Computed values

crystal	symmetry	system	theory	remark	theoretical band gap [eV]
ordered GeSe0.25Te0.75	Pmc21	+3% biaxial (001) strain at constant perpendicular cell length	HSE06	-	0.8
C10H2F4O2Te	P-1	-	r2SCANh	-	3.5
CrRu5Si4	P4/mmm	-	HSE06	not the ground state	0.0
CoFe5Ni2Pd2	P4/mmm	-	HISS	-	0.0
N4Sc2SnZn	Pm	-	HSE12s	-	2.2
Ag2Ga3Sc6Sn	I4mm	-	PBEsol	-	0.0
Ag4AuIn3	P2/m	on the lattice of Ag4CuIn3	WC	-	0.0
Au4CoRu4	I4/mmm	-3.6% biaxial (100) strain at constant perpendicular cell length	HISS	-	0.0
AgCl6Na2Rh	Fm-3m	-	HSE06	-	2.4
ordered Al0.5Ga0.5N	P3m1	under uniaxial strain of -2.4% in the [11-20] direction	SCAN0	-	4.7
delta-NbNi3	-	shear strain of +0.75% between the [010] and [100] directions	r2SCAN	-	0.0
Mg4NSb2	I4/mmm	-	HSE06	-	0.0
BaMgZn2	R3m	under uniaxial strain of +2% in the [0001] direction	HSE06	-	0.0
GeH3BCl5NSi	P21/m	at 3 GPa	HSE12	-	6.4
sulfur dioxide	P21	-	GW (G0W0@HSE06)	-	6.7
Ag4Ba2GaIn3	P-4m2	under uniaxial strain of -0.5% in the [110] direction	PBEsol	-	0.0